{"compound": "Ga₂AlPAs₂", "space_group": "P3m1", "method": "GFN1-xTB (tight binding)", "remark": "without LO-TO splitting", "highest Γ-point phonon frequency [1/cm]": 363}
{"compound": "SbTaC2", "space_group": "P63mc", "system": "on the lattice of SbVC2", "method": "DFT-PBE", "calculated bandgap energy [eV]": 0.00}